| compound | symmetry | theory | elastic shear modulus [GPa] | elastic modulus [GPa] |
|---|---|---|---|---|
| LuNi2B2C | I4/mmm | DFT (r2SCAN) | 85 | 224 |
| La2InBi4 | P-4m2 | r2SCAN+rVV10 | 26 | 66 |
| Bi2BaO4 | #12 | r2SCAN+rVV10 | 19 | 46 |
| CsHoCdTe3 | Cmcm | r2SCAN+rVV10 | 15 | 37 |